First-principles data

| compound | space group | system | method | calculated gap between the highest occupied and lowest unoccupied levels [eV] |
|---|---|---|---|---|
| RuAl2 | I4/mmm | -0.5% biaxial strain in the (001) plane | r²SCAN | 0.000 |